DFT results

Within r2SCAN, a (01-11)-oriented surface of VTiAs2 (No. 164) is found to have a surface energy of 1.19 J/m2.

Within r2SCAN+U+rVV10, SnHfCo2O6 (No. 164) is found to have a volume of 11.7 Å³/atom.